Calculated properties

With PET-OMAD-S (machine-learned potential), we obtain for WGe2(100) (I4/mmm) (10.0 Å film) an E_surf of 2.13 J/m². Calculations on trirutile MgTa2O6(001) (13.8 Å film) with MACE-MPA-0 (machine-learned potential) yield an E_surf of 1.80 J/m².